Simulation summary

r2SCAN+rVV10 gives Si2H6Te [Fmm2] a density ρ of 2.21 g/cm^3 and an E_coh of 2.91 eV per atom. DFT (r2SCAN) predicts that KTl2MoF6 [Fm-3m, #225] has a density ρ of 5.92 g/cm^3, a formation energy with respect to competing phases of 5 meV per atom and an E_coh of 4.03 eV per atom. In the lab, it shows a density of 6 g/cm³ (elpasolite, powder). r2SCAN+rVV10 predicts that Rb2Sr(TeO3)2 [R-3m] has a density ρ of 4.57 g/cm^3, a formation energy with respect to competing phases of 26 meV per atom and an E_coh of 4.20 eV per atom. r2SCAN+U gives MoF3 [Fd-3m, #227] a density ρ of 3.01 g/cm^3 and a formation energy with respect to competing phases of 28 meV per atom. Experiment gives MoF3 (VF3 type, rhombohedral, R-3c) a density of 4.64 g/cm³ (powder, directly observed density, not X-ray).